First-principles data

1. [Ru(C10H12N2O8)(H2O)]²⁻ anion in water, octahedral, singlet, ligand bound by 2 amine N and 3 carboxyl O; ligand, in any protonation state: ethylenediaminetetraacetate: ωB97M-V/SMD//B3LYP-D4 with no outer waters intrinsic atomic orbital partial charge on ruthenium 0.75 e, intrinsic atomic orbital charge on the ethylenediaminetetraacetate ligand -2.79 e, q_IAO(H2O ligand) 0.04 e, q_IAO(most positive H) 0.413 e